Sr2PtCuGa4 [Amm2, #38] by DFT (r2SCAN) => distance between the nearest copper and gallium atoms 2.49 Å, distance between the nearest platinum and gallium atoms 2.57 Å, distance between the nearest strontium and platinum atoms 3.14 Å, distance between the nearest strontium and copper atoms 3.15 Å
Ti2AgGa [P4/mmm, #123] by DFT (r2SCAN) => distance between the nearest titanium and gallium atoms 2.77 Å, nearest-neighbour spacing d(Ag–Ag) 2.86 Å
Eu5V3O7S6 [Pmmn] by DFT (r2SCAN) => distance between the nearest vanadium and oxygen atoms 1.79 Å, distance between the nearest europium and oxygen atoms 2.27 Å, distance between the nearest vanadium and sulfur atoms 2.39 Å
Sc2RuRh [P4/mmm, #123] by DFT (r2SCAN) => distance between the nearest scandium and ruthenium atoms 2.75 Å, distance between the nearest scandium and rhodium atoms 2.79 Å
Pd5Al2 [Pnma, #62] by DFT (r2SCAN) => distance between the nearest palladium and aluminum atoms 2.52 Å
Na2InSnCl5 [Cmc21, #36] by r2SCAN+rVV10 => distance between the nearest tin and chlorine atoms 2.60 Å, distance between the nearest sodium and chlorine atoms 2.71 Å, distance between the nearest indium and chlorine atoms 2.97 Å
Sr2Pd3PtAl4 [P-4m2] by DFT (r2SCAN) => distance between the nearest palladium and aluminum atoms 2.52 Å, distance between the nearest platinum and aluminum atoms 2.52 Å, distance between the nearest strontium and palladium atoms 3.31 Å
Rb2NaMn3F12 [P-1] by r2SCAN+U => distance between the nearest manganese and fluorine atoms 1.82 Å, distance between the nearest sodium and fluorine atoms 2.25 Å, distance between the nearest rubidium and fluorine atoms 2.79 Å
SrCa2SbO6 [R-3, #148] by DFT (r2SCAN) => distance between the nearest antimony and oxygen atoms 1.99 Å, distance between the nearest calcium and oxygen atoms 2.31 Å, distance between the nearest strontium and oxygen atoms 2.48 Å
Ba5Ga4Te4S7 [Imm2, #44] by r2SCAN+rVV10 => distance between the nearest gallium and sulfur atoms 2.23 Å, distance between the nearest gallium and tellurium atoms 2.67 Å, distance between the nearest barium and sulfur atoms 3.09 Å
Pb3US6 [P21/c, #14] by r2SCAN+rVV10 => distance between the nearest uranium and sulfur atoms 2.55 Å, distance between the nearest lead and sulfur atoms 2.81 Å
Ba6SeS3Br2 [C2/m, #12] by r2SCAN+rVV10 => distance between the nearest barium and sulfur atoms 3.12 Å, distance between the nearest barium and selenium atoms 3.26 Å, distance between the nearest barium and bromine atoms 3.35 Å
MgCuAu4Al2 [R-3m, #166] by DFT (r2SCAN) => distance between the nearest gold and aluminum atoms 2.68 Å, distance between the nearest copper and gold atoms 2.69 Å, distance between the nearest magnesium and gold atoms 2.76 Å
ZrCoPt2 [I4/mmm, #139] by DFT (r2SCAN) => nearest-neighbour spacing d(Pt–Pt) 2.79 Å, distance between the nearest zirconium and cobalt atoms 2.79 Å
Rb2FeGeF6 [Immm, #71] by r2SCAN+U => distance between the nearest iron and fluorine atoms 2.06 Å, distance between the nearest germanium and fluorine atoms 2.21 Å, distance between the nearest rubidium and fluorine atoms 3.01 Å
Ca4NBr5 [C2/m, #12] by r2SCAN+rVV10 => distance between the nearest calcium and nitrogen atoms 2.44 Å, distance between the nearest calcium and bromine atoms 2.82 Å